Simulation summary

| compound | case | functional | remark | migration barrier along the easiest direction, referenced to bulk [eV] | migration barrier in the easiest direction minus the bulk's, plus the segregation energy [eV] |
|---|---|---|---|---|---|
| diffusion of the Al self-interstitial along the coincidence interface of NiAl(110) with Ta-terminated WC-type TaN(0001) | 13:20 surface unit cells, twist angle 16.1°, in-plane strain in TaN of 1.5% and -0.6% | RPBE | the same calculation in r2SCAN missed its lab check; an idealized interface; a path might leave an antisite behind; the defect's lowest form includes an antisite, and might come apart | 1.30 | -2.03 |
| diffusion of the pair of substitutional Si and a vacancy on Ni sites along the Σ9 (221)[1-10] symmetric tilt grain boundary in CsCl-type NiAl | - | r2SCAN | not checked against measurements; a path might leave an antisite behind; the defect's lowest form includes an antisite, and might come apart; a lower path may exist | -0.12 | -1.90 |